Calculated properties

- dissociation of adsorbed SiH4 into adsorbed SiH3 and H on Si-precovered Mo(321) (5.4 Si atoms per nm²), slab cell with a surface area of 1.11 nm²: harmonic transition-state theory on r2SCAN+rVV10//rev-vdW-DF2 (remark: the same calculation in rev-vdW-DF2 missed its lab check on clean surfaces' barriers; an adsorbed state may be short-lived; it may split as it lands) decadic logarithm of the forward rate coefficient in s⁻¹ at 200 °C 12.9, decadic logarithm of the forward rate coefficient in s⁻¹ at 300 °C 12.9, decadic logarithm of the forward rate coefficient in s⁻¹ at 400 °C 12.9
- CH3CH2OH* dissociating to CH3CHOH* + H* on Ir(111) at 2.5 Me-amd/nm², 1.61 nm² cell, Me-amd: N,N'-dimethylacetamidinate: harmonic transition-state theory on optB88-vdW//rev-vdW-DF2 (remark: the same calculation in rev-vdW-DF2 missed its lab check on clean surfaces' barriers) decadic logarithm of the forward rate coefficient in s⁻¹ at 200 °C 3.6, decadic logarithm of the forward rate coefficient in s⁻¹ at 300 °C 5.2, decadic logarithm of the forward rate coefficient in s⁻¹ at 400 °C 6.3, log10 of the reverse rate constant in s⁻¹ at 300 °C, per site at unit coverages 5.7
- reaction Rh(CH2CHCHCH2)(Cp)* → Rh(CH2CHCCH2)(Cp)* + H* on Rh(211) precovered with 7.9 O per nm², slab cell with a surface area of 1.78 nm²: harmonic transition-state theory on optB88-vdW//rev-vdW-DF2 (remark: the same calculation in rev-vdW-DF2 missed its lab check on clean surfaces' barriers; the surface itself rearranges; the layer rearranges into a higher form than its reference, and a lower one may exist; may be too fast, as any rise to the separated fragments isn't counted) decadic logarithm of the forward rate coefficient in s⁻¹ at 200 °C 4.0, decadic logarithm of the forward rate coefficient in s⁻¹ at 300 °C 5.7, decadic logarithm of the forward rate coefficient in s⁻¹ at 400 °C 7.0, log10(reaction probability per collision from the gas) at 300 °C, site blocking by the layer ignored 0.0
- decomposition of surface-bound SiH(CH3)3 to surface-bound Si(CH3)3 and H on Ru(0001) with 5.9 coadsorbed CH3 per nm², slab cell with a surface area of 1.02 nm²: harmonic transition-state theory on rev-vdW-DF2 (remark: this method missed its lab check on clean surfaces' barriers; an adsorbed state may be short-lived; may be too fast, as any rise to the separated fragments isn't counted) decadic logarithm of the forward rate coefficient in s⁻¹ at 200 °C 8.7, decadic logarithm of the forward rate coefficient in s⁻¹ at 300 °C 9.2, decadic logarithm of the forward rate coefficient in s⁻¹ at 400 °C 9.5
- RuCl4* → RuCl3* + Cl* over Al-terminated RuAl(100) in the presence of 6.5 CH3 per nm², slab cell with a surface area of 1.07 nm²: harmonic transition-state theory on r2SCAN+rVV10//rev-vdW-DF2 (remark: the same calculation in rev-vdW-DF2 missed its lab check on clean surfaces' barriers; the layer rearranges into a higher form than its reference, and a lower one may exist; may be too fast, as any rise to the separated fragments isn't counted; may be bound too weakly, as this method favours another spin) decadic logarithm of the forward rate coefficient in s⁻¹ at 200 °C 10.3, decadic logarithm of the forward rate coefficient in s⁻¹ at 300 °C 10.8, decadic logarithm of the forward rate coefficient in s⁻¹ at 400 °C 11.1, log10(reaction probability per collision from the gas) at 300 °C, site blocking by the layer ignored 0.0